With HSE (33% exact exchange) defect energies in mass-action equations, we obtain for ZnO, doped with 10^15.4 cm⁻³ Li, grown at 1000 °C with anion share 1 an E_F (T = 300 K) of 0.474 eV, a solid solubility as log10(atoms/cm³) of 20.06 and a μ − μ_sat of -1.27 eV.

With our DFT code (r²SCAN), we obtain for a cubic GaN crystal with 10^17.9 magnesium atoms per cubic centimeter, grown at a temperature of 1200 °C and an anion share of 1 an E_F (T = 300 K) of 0.140 eV.

With VASP (PBEsol), we obtain for GeO2, doped with 10^15.2 cm⁻³ Al, grown at 950 °C with anion share 1 and 10^−1 bar of hydrogen, annealed at 950 °C (remark: hydrogen from H2 or its compound with the anion, whichever gives it the lower chemical potential) an E_F (T = 300 K) of 0.263 eV, an acceptor ionisation energy of 0.112 eV and a μ − μ_sat of -2.10 eV.

With our DFT code (r²SCAN), we obtain for AlN with Mg impurities at 10^16 cm⁻³, grown at 1400 °C under conditions corresponding to 1 on a scale from anion-poor (0) to anion-rich (1) an E_F (T = 300 K) of 0.282 eV and a μ − μ_sat of -2.18 eV.